Compound	Symmetry	System	Method	Result
monoclinic Sr<sub>2</sub>Co<sub>2</sub>O<sub>5</sub>(010) surface	Cc, No. 9	top layer 2 O, then O	r²SCAN	local magnetic moment of the topmost Co atoms 2.59 μB
Sc3AsSe2	Immm	-	r²SCAN	E<sub>form</sub> -1.78 eV per atom
triclinic C<sub>9</sub>H<sub>11</sub>Cu<sub>2</sub>N<sub>15</sub>(011) surface	P-1, No. 2	top layer N (out of HN), then H, H, HN, H (out of HN) and C<sub>2</sub>H, from the bulk band edges	r²SCAN+rVV10	VBM depth below vacuum 5.58 eV
cubic Ba<sub>4</sub>Sb<sub>6</sub>O<sub>19</sub>	I23, No. 197	H in an interstitial position	DD-RSH-CAM	transition level ε(+/0) measured from the VBM 4.23 eV; transition level ε(+/0) measured down from the CBM 0.05 eV